compound, space group, case, functional, remark, energy relative to the P3m1 order with 25% unlike pairs [meV/atom]
TiSiC₂, P3m1, "P3m1 configuration, 38% heteroatomic pairs", SevenNet-l3i5 (machine-learned potential), -, 24.50
ordered In₀.₅Al₀.₅N, P3m1, "P3m1 configuration, 12% heteroatomic pairs", LDA (VWN), doubtful: it includes the strain energy of another functional's geometry, 0.216
ordered Ga₀.₅Al₀.₅N, P3m1, "P3m1 configuration, 50% heteroatomic pairs", PET-MAD-S 1.6 (machine-learned potential), -, -0.835
ordered InP₀.₅Sb₀.₅, P3m1, "P3m1 configuration, 12% heteroatomic pairs", PET-OMat-S (machine-learned potential), -, -0.936
ordered Mg₀.₃₇₅Zn₀.₆₂₅O, P3m1, "P3m1 configuration, 38% heteroatomic pairs", r²SCAN, doubtful: it includes the strain energy of another functional's geometry, -1.705
ordered ZnS₀.₅Te₀.₅, P3m1, "P3m1 configuration, 38% heteroatomic pairs", LDA, -, 2.255
TaSiC₂, P3m1, "P3m1 configuration, 38% heteroatomic pairs", GGA-PBE, -, 47.59
InGaN2, P3m1, P3m1 order with 38% unlike pairs, BLYP, doubtful: it includes the strain energy of another functional's geometry, 0.279
MgZnSe2, P3m1, P3m1 order with 12% unlike pairs, HSE, doubtful: it includes the strain energy of another functional's geometry, -1.487
ordered ZnSe₀.₅S₀.₅, P3m1, "P3m1 configuration, 38% heteroatomic pairs", PBE+D4, doubtful: it includes the strain energy of another functional's geometry, -1.238
SnSiC2, P3m1, P3m1 order with 38% unlike pairs, SevenNet-l3i5 (machine-learned potential), -, 5.470
HfSSe, P3m1, P3m1 order with 50% unlike pairs, r²SCAN+D3(BJ), -, -2.409
ordered GaSb₀.₅As₀.₅, P3m1, "P3m1 configuration, 38% heteroatomic pairs", GGA-PBEsol, -, 1.306
ordered GaTe₀.₂₅Se₀.₅S₀.₂₅, P3m1, "P3m1 configuration, 0% heteroatomic pairs", r²SCAN+D4, doubtful: it includes the strain energy of another functional's geometry, -0.253
PtSSe, P-3m1, P-3m1 order with 25% unlike pairs, PBE+D3(BJ), -, 3.901
ordered Cd₀.₅Zn₀.₅S, P3m1, "P3m1 configuration, 50% heteroatomic pairs", Stillinger-Weber (force field), -, 0.366
ordered CdS₀.₅Se₀.₅, P3m1, "P3m1 configuration, 38% heteroatomic pairs", Stillinger-Weber (force field), -, 0.002
ordered AlTe₀.₂₅Se₀.₂₅S₀.₅, P3m1, "P3m1 configuration, 12% heteroatomic pairs", PBE+D3, doubtful: it includes the strain energy of another functional's geometry, 0.402
ordered Hg₀.₅Zn₀.₅Se, P3m1, "P3m1 configuration, 38% heteroatomic pairs", PBE+D3(BJ), doubtful: it includes the strain energy of another functional's geometry, -1.338
Ga5Al3As8, P3m1, P3m1 order with 38% unlike pairs, GGA-PBE, -, 0.533
ordered Ge₀.₅Si₀.₅C, P3m1, "P3m1 configuration, 38% heteroatomic pairs", AM05, doubtful: it includes the strain energy of another functional's geometry, -3.451
ordered In₀.₅Ga₀.₅P, P3m1, "P3m1 configuration, 12% heteroatomic pairs", r²SCAN, doubtful: it includes the strain energy of another functional's geometry, -0.503
NbSiC₂, P6₃mc, "P3m1 configuration, 50% heteroatomic pairs", GGA-PBE, doubtful: it includes the strain energy of another functional's geometry, 95.99
ordered InTe₀.₅Se₀.₂₅S₀.₂₅, P3m1, "P3m1 configuration, 12% heteroatomic pairs", LDA, -, -0.581